{"formula": "hexagonal Mg3Y3Au2Al", "sg": "No. 189", "xc": "r2SCAN meta-GGA", "electronic DOS in a window of about ±0.4 eV centered on the Fermi energy [states/eV per atom]": 0.601}
{"formula": "monoclinic Zr10MnSb5", "sg": "No. 5", "xc": "r2SCAN+rVV10", "electronic DOS in a window of about ±0.4 eV centered on the Fermi energy [states/eV per atom]": 0.747, "spin polarisation of the electronic states near the Fermi level [%]": -0.12, "maximum local spin moment [Bohr magnetons]": 3.672}
{"formula": "YScCu", "sg": "P4/nmm", "case": "neutral Cu-on-Sc antisite, 24-atom cell", "xc": "DFT (PBEsol)", "electronic DOS in a window of about ±0.4 eV centered on the Fermi energy [states/eV per atom]": 1.102}
{"formula": "orthorhombic Nb4B2SnSe", "sg": "No. 38", "xc": "DFT (PBEsol)", "remark": "doubtful: the average over energy may be far from the value at the Fermi level itself, and can even change the other way", "electronic DOS in a window of about ±0.4 eV centered on the Fermi energy [states/eV per atom]": 0.403}
{"formula": "orthorhombic HfTa2WSi2", "sg": "No. 42", "case": "point defect Hf_W[0], 36-atom simulation cell", "xc": "r2SCAN meta-GGA", "electronic DOS in a window of about ±0.4 eV centered on the Fermi energy [states/eV per atom]": 0.547}
{"formula": "CrNbCN", "sg": "P4/mmm", "case": "H substituting for N, 1 in 8", "xc": "r2SCAN+rVV10", "electronic DOS in a window of about ±0.4 eV centered on the Fermi energy [states/eV per atom]": 0.332, "total magnetization of the cell [Bohr magnetons]": 0.000, "maximum local spin moment [Bohr magnetons]": 2.665}
{"formula": "MgY2AlN", "sg": "P4/mmm", "xc": "HSEsol", "electronic DOS in a window of about ±0.4 eV centered on the Fermi energy [states/eV per atom]": 0.135}
{"formula": "orthorhombic TaW3S8", "sg": "No. 44", "xc": "r2SCAN+D3(BJ)", "electronic DOS in a window of about ±0.4 eV centered on the Fermi energy [states/eV per atom]": 0.222}